First-principles data

MoH2(ads) → MoH(ads) + H(ads) on the Mo(111) surface by harmonic transition-state theory on optB88-vdW//rev-vdW-DF2 (remark: the same calculation in rev-vdW-DF2 missed its lab check on barriers) -> log10(kf/s⁻¹) at 200 °C 10.2, log10(kf/s⁻¹) at 300 °C 10.8, log10(kf/s⁻¹) at 400 °C 11.2, log10 kb (s⁻¹ per site, unit coverages) at 300 °C 11.5
breakdown of CH2C(O)CHC(C)O already adsorbed on ruthenium (10-11) into CH2C(CH)O* and CCO* by harmonic transition-state theory on rev-vdW-DF2 (remark: this method missed its lab check on barriers) -> log10(kf/s⁻¹) at 200 °C 3.1, log10(kf/s⁻¹) at 300 °C 5.1, log10(kf/s⁻¹) at 400 °C 6.5, log10 kb (s⁻¹ per site, unit coverages) at 300 °C 3.5